We ran r²SCAN+U on Bi28Mo2O47 [P1] and found that its magnetization M is 0.00 μB per atom.
We ran r2SCAN on W15Rh48Cu [Fmm2] and found that its magnetization M is 0.00 μB per atom.
We ran r2SCAN on Sr3Bi2Se6 [C2/m] and found that its magnetization M is 0.00 μB per atom.
We ran r2SCAN on Sc2Ni2Tl [Cmmm] and found that its magnetization M is 0.00 μB per atom.
When C [R-3m] is calculated with r²SCAN+D4, the magnetization M is 0.00 μB per atom.
When Ca7GaNb8F48 [P-1] is calculated with r2SCAN (remark: the magnetic order is undecided), the magnetization M is 0.11 μB per atom.
When CoAl2 [Fd-3m] is calculated with revTPSS, the magnetization M is 0.00 μB per atom.
We ran optB88-vdW on Cu3Sn [Pmmn] and found that its magnetization M is 0.00 μB per atom.
We ran r2SCAN on Ta2Nb5Ir [I4/mmm] and found that its magnetization M is 0.00 μB per atom.
When GdNi4B [P6/mmm] is calculated with r2SCAN, the magnetization M is 1.17 μB per atom. As measured, it has a saturation moment per atom of 1.17 μB.
We ran r2SCAN on CaPd2As [Pnma] and found that its magnetization M is 0.00 μB per atom.
We ran r²SCAN+rVV10 on PbS2 [I4/mcm] and found that its magnetization M is 0.00 μB per atom.
When Zr8GeSi7 [P-1] is calculated with r2SCAN, the magnetization M is 0.00 μB per atom.
When Mn3CoSi [P213] is calculated with r2SCAN (remark: the magnetic order is undecided), the magnetization M is 0.68 μB per atom.
We ran r2SCAN on CoNi [Pmma] and found that its magnetization M is 1.32 μB per atom. In the lab, CoNi (Fm-3m) shows a saturation moment per atom of 1.2 μB (extrapolated to 0 K and infinite field, magnetic induction).
When InGaSnO5 [Pnma] is calculated with HSE06, the magnetization M is 0.00 μB per atom.